Compound & System & Theory & Remark & Result \\
\hline
thermal atomic layer deposition of NiSi on the Ni/Si-terminated NiSi(111) surface using Ni(iPr-DAD)2 followed by SiH$_{2}$Cl$_{2}$ & doses: 10 Pa for 2 s then 100 Pa for 10 s, with 5 s purges, iPr-dad: 1,4-diisopropyl-1,4-diazabutadiene & a mean-field microkinetic model on RPBE//rev-vdW-DF2 (worse than guessing on published processes) & this model missed its lab check; growth from the precursor alone may be false; the model has no sink for the precursor's carbon, so any that stays limits growth; some by-products' volatility is assumed; no growth of NiSi; that may be false, as this functional puts deposition too far uphill & net Ni growth per cycle (100 °C) 0.00 atoms/nm²; net Si growth per cycle (100 °C) 0.00 atoms/nm²; net Ni growth per cycle (200 °C) 0.00 atoms/nm²; net Si growth per cycle (200 °C) 0.00 atoms/nm²; net Ni growth per cycle (300 °C) 0.00 atoms/nm²; net Si growth per cycle (300 °C) 0.00 atoms/nm² \\
thermal ALD of Ni$_{2}$Si on Ni-terminated δ-Ni$_{2}$Si(100) (b < a < c setting) using a Ni(CO)$_{4}$/SiCl$_{4}$/H$_{2}$ pulse sequence & doses: 10 Pa for 2 s then 100 Pa for 10 s then 100 Pa for 10 s, with 5 s purges & a mean-field microkinetic model on rev-vdW-DF2 (worse than guessing on published processes) & this model missed its lab check; growth from the precursor alone may be false; the model has no sink for the precursor's carbon, so any that stays limits growth; unlimited, CVD-like growth from an endless supply of gas, off the film's composition, with solid C favoured & net Ni growth per cycle (400 °C) 160000 atoms/nm²; net Si growth per cycle (400 °C) 1.7 atoms/nm² \\